Calculations on MnGe(P2O7)2 (P1, triclinic) with r2SCAN+U yield a shear modulus μ of 55 GPa and a modulus of elasticity of 137 GPa.